Simulation summary

Task: estimate the r2SCAN result for La2Mg4NiAu [Amm2].
Answer: states at the Fermi level 0.49 per eV per atom

Task: estimate the r2SCAN+rVV10 result for EuMg₅Bi₂Sb₂ [P-3m1, No. 164].
Answer: electrons per atom (filled shells, Eu 5d) 1.5, electrons per atom (filled shells, Eu 4f) 6.9, band centre from the Fermi level (filled shells, Eu 4f) -0.24 eV, electrons per atom (filled shells, Bi 6s) 1.9, band centre from the Fermi level (filled shells, Bi 6s) -11.30 eV and electrons per atom (filled shells, Bi 6p) 4.9

Q: What does r2SCAN give for Hf₃CP [Cmcm, No. 63]?
A: The interband ε2 (0.5 eV) is 33, the interband ε2 (0.75 eV) is 31, the interband ε2 (1 eV) is 28, the interband ε2 (1.25 eV) is 28, the interband ε2 (1.5 eV) is 26 and the interband ε2 (2 eV) is 19.

Q: What does r2SCAN give for Ba₂ZnGa₃ [Cm, No. 8]?
A: The electrons per atom (filled shells, Ba 5p) is 5.9, the band centre from the Fermi level (filled shells, Ba 5p) is -13.67 eV, the electrons per atom (filled shells, Zn 3d) is 10, the band centre from the Fermi level (filled shells, Zn 3d) is -7.05 eV, the electrons per atom (filled shells, Ga 4s) is 1.4 and the band centre from the Fermi level (filled shells, Ga 4s) is -5.79 eV.